Computed values

| Compound | Space group | lab value | Method | ΔE$_f$ [eV/atom] |
|---|---|---|---|---|
| KYMgBr6 | P-31c | - | r2SCAN+rVV10 | -1.96 |
| InK$_3$La$_2$S$_6$ | C2/m, No. 12 | - | r2SCAN+rVV10 | -1.81 |
| C13H18BF4NO2 | P21 | - | r2SCAN+rVV10 | -0.61 |
| AgF$_5$Na$_4$ | Immm, No. 71 | - | r2SCAN | -2.58 |
| Rh$_2$ScY | Fm$\bar{3}$m, No. 225 | - | r2SCAN | -0.93 |
| Cd$_3$F$_8$Tl$_2$ | C2/m, No. 12 | - | r2SCAN | -2.26 |
| Br$_6$Cs$_2$LiRu | P$\bar{3}$m1, No. 164 | - | r2SCAN+rVV10 | -1.39 |
| B$_2$In$_2$Rh$_6$Sn$_3$ | P$\bar{6}$2m, No. 189 | - | r2SCAN | -0.47 |
| Au$_3$CuGa$_4$Y$_2$ | P$\bar{4}$m2, No. 115 | - | r2SCAN | -0.63 |
| MnNi$_5$Sc$_6$ | Pmma, No. 51 | - | r2SCAN | -0.37 |
| Al$_3$CaGdO$_7$ | P2$_1$, No. 4 | - | r2SCAN | -3.41 |
| strontium molybdate(IV) (SrMoO$_3$) | Ibam, No. 72 | SrMoO3 (Pm-3m): formation enthalpy -306 kcal/mol (298 K) | r2SCAN+U | -2.64 |
| C$_{18}$H$_{21}$N | P$\bar{1}$, No. 2 | - | r2SCAN+rVV10 | -0.05 |
| Ba$_6$Ge$_2$NO | P2$_1$/c, No. 14 | - | r2SCAN+rVV10 | -1.11 |
| EuLu$_2$Te$_4$ | P2/m, No. 10 | - | r2SCAN+rVV10 | -1.66 |
| Cl$_8$Cu$_3$Pd | C2/m, No. 12 | - | r2SCAN+rVV10 | -0.77 |
| KBiIF3 | C2/m | - | r2SCAN | -2.31 |
| CaPt2O6 | P-31m | - | r2SCAN | -1.14 |
| CrK$_3$Sc$_3$Te$_8$ | R$\bar{3}$m, No. 166 | - | r2SCAN+rVV10 | -1.22 |
| Ba3FeSb2O9 | C2/m | - | r2SCAN+U | -2.39 |
| Sc5CoIr4 | P4/mmm | - | r2SCAN | -0.97 |
| Ca$_4$PdSn$_8$ | Pmm2, No. 25 | - | r2SCAN | -0.49 |
| In$_2$LaZr | P4/mmm, No. 123 | - | r2SCAN | -0.48 |
| Ba4PbS5 | I4 | - | r2SCAN+rVV10 | -2.09 |